DFT results

zirconium deposited on InAlP2(110)
functional: r2SCAN with HSE06 band edges
remark: this method failed a lab check: a barrier's change between two contacts on one III–V crystal; this method failed a lab check: a barrier's change between two nitrides or other such compounds on Si or Ge
φBn: 0.936 eV
φBp: 1.30 eV